At the r²SCAN+rVV10 level, a Pca2_1 HfO2 (100) slab in vacuum (2 cation layers) (polar axis [001], H2O-covered surfaces (2 H2O/25 Å² each)) (remark: not checked against measurements) shows a ⟨M–O⟩ bond length of 2-coordinated surface O atoms of 2.01 Å, an average Bader charge of surface O_2c of -1.26 e, a ⟨M–O⟩ bond length of 3-coordinated surface O atoms of 2.13 Å, an average Bader charge of surface O_3c of -1.34 e, a ⟨M–O⟩ bond length of 4-coordinated surface O atoms of 2.17 Å and an average Bader charge of surface O_4c of -1.32 e.

According to r²SCAN+rVV10, a Pca2_1 Hf0.5Zr0.5O2 (101) slab in vacuum (8 cation layers) (polar axis c, Hf and Zr in alternate planes, at -3% biaxial strain, with 1 × (OH⁻ added on the positive face and H⁺ added on the negative face) per 35 Å² cell) (remark: not checked against measurements) has a ⟨d_M–O⟩ for μ_2-O at the negative polar surface of 1.97 Å, a mean Bader charge on O atoms coordinated to 2 cations on the negatively poled surface of -1.24 e, a ⟨d_M–O⟩ for μ_3-O at the negative polar surface of 2.12 Å, a mean Bader charge on O atoms coordinated to 3 cations on the negatively poled surface of -1.31 e, an average M–(μ_2-OH) bond length at the P− surface of 2.21 Å and an avg. Bader partial charge of OH (bound to 2 cations, negative polar surface) of -0.70 e.

According to r²SCAN+rVV10, a freestanding ZrO2 membrane with (101) faces and 7 cation layers, derived from the centrosymmetric Pbcn polymorph (orientation given in the axes of a 5.0 × 5.6 × 5.2 Å cell, both faces clean) (remark: not checked against measurements; the Pbcn crystal isn't quite a minimum) has an average M–O_2c bond length at the higher-vacuum-level surface of 2.02 Å, a ⟨q_Bader⟩ of O bound to 2 cations at the higher-E_vac surface of -1.26 e, an average M–O_3c bond length at the higher-vacuum-level surface of 2.14 Å and a ⟨q_Bader⟩ of O bound to 3 cations at the higher-E_vac surface of -1.32 e.